{"compound": "β-Si3N4 (10-10) surface without adsorbates", "system": "Si atom (in C3H9Si; bonded to 3 C, and to N of the surface) of reacted SiMe3Cl (split into C3H9Si (on N) and Cl (on Si)), coverage 0.76 × 10¹⁴ cm⁻²", "method": "r2SCAN on r2SCAN+rVV10 geometries", "remark": "other products may be lower", "ground-state partial charge on Si from Bader analysis [e]": 2.84, "Bader charge on Si in the core-hole state, including the charge of the hole [e]": 2.06, "adsorbate's uptake of Bader electrons in response to core ionisation (overstates the charge transfer)": 0.32}
{"compound": "α-Al2O3", "space_group": "R-3c", "system": "Si on Al's site next to Y on Al's site, charge -1, atom: Si with 3 O at 1.76 Å, part of the defect", "method": "r²SCAN", "ground-state q_Bader(Si) [e]": 1.86}
{"compound": "clean (010)-oriented NiSi surface (Pnma convention, b shorter than a and c)", "system": "surface Si atom (bonded to 4 Ni and Si, and to P of the adsorbate; 0.1 Å above the adsorbate-free surface's top heavy atom; one of 2 alike) beside intact adsorbed PCl3, coverage 0.89 × 10¹⁴ cm⁻²", "method": "r2SCAN on r2SCAN+rVV10 geometries", "remark": "the thin slab distorts; the surface is metastable, as it has a lower form; at best metastable, as a reacted form is lower", "ground-state partial charge on Si from Bader analysis [e]": 0.54, "Bader charge on Si in the core-hole state, including the charge of the hole [e]": -0.36, "CLS_max − CLS_min for Si 2p3/2 over like atoms (initial state) [eV]": 0.20}
{"compound": "chlorine-passivated Si(100)-2×1 surface with a single Cl on every dimer atom", "system": "surface Si atom (bonded to 3 Si, and to F of the adsorbate; 2.0 Å below the adsorbate-free surface's top heavy atom) beside reacted TaF5 (turned into ClF5Ta (with Cl from the slab, on Si)), coverage 0.85 × 10¹⁴ cm⁻²", "method": "r2SCAN on r2SCAN+rVV10 geometries", "remark": "other products may be lower", "ground-state partial charge on Si from Bader analysis [e]": 0.59, "Bader charge on Si in the core-hole state, including the charge of the hole [e]": -0.29}